Computed values

Within HSE, Cs4KNaAt6 in C2/m is found to have a mixing enthalpy with respect to P$\bar{3}$m1 Cs$_2$KAt$_3$ and P$\bar{3}$m1 Cs$_2$NaAt$_3$ of 2.038 meV per atom.